DFT results

A Cu-on-Mg substitution in MgPbO3 (space group R3c) (1 in every 8 substituted) was studied in DFT-r2SCAN (remark: doubtful), where its calculated widest gap near the Fermi level equals 0.639 eV.

WGeSi (010) (space group Cmcm) (film thickness 8.1 Å) was studied in PW91, where its calculated band gap equals 0.0 eV.

Within DFT-r2SCAN, a P-on-O substitution in Al2O3 (space group R-3) (1 in every 24 substituted) (remark: doubtful) is found to have a substitution energy of 9.6 eV.

Within DFT-PBEsol, NaYS2 (11-20) (space group R-3m) (film thickness 7.9 Å) is found to have an electron affinity of 2.6 eV.

In2Al3Sb5 (space group R3m) was studied in DFT-PBE, where its volume equals 33 Å³/atom.

Within DFT-PBE, Mg2AsCl (11-20) (space group R3m) (film thickness 10.9 Å) is found to have an ionization potential of 4.5 eV.

Experimentally, bulk AlN (2H, P63mc) has a band gap of 6.2 eV (300 K). Within HSE06@PBE, wurtzite AlN (10-10) (film thickness 10.8 Å) is found to have a calculated smallest direct gap of 3.967 eV.

Within DFT-PBEsol, Ta3AsP2 (space group Cm) is found to have a density of 11.76 g/cm³, a mean distance to the nearest neighbour of 2.522 Å, a lattice constant a of 11.86 Å, a lattice constant b of 3.348 Å, a lattice constant c of 10.07 Å and a β of the conventional cell of 106.3 °.

Within DFT-PBE, AuAsO3 (space group C2/c) is found to have a mean distance from Au to its 2 nearest neighbours of 2.019 Å.

Cd2HgSeTe2 (space group P3m1) was studied in DFT-PBEsol (remark: doubtful), where its shear modulus (Hill average) equals 13.28 GPa, its Young's modulus (Hill average) equals 36.19 GPa, its elastic constant C11 equals 64.93 GPa, its elastic constant C12 equals 36.84 GPa, its elastic constant C13 equals 29.99 GPa and its elastic constant C33 equals 70.92 GPa.

Within DFT-r2SCAN, a substitutional In atom (site 2 of 2) in 4H-Ge (In doping level: 12.5%) (remark: doubtful) is found to have a net spin moment of the cell of 0.165 μB and a largest spin moment on one atom of 0.035 μB.

Hf3ZrGe4Si4 (space group C222) was studied in PET-OMat-S (machine-learned potential), where its bulk modulus equals 122 GPa.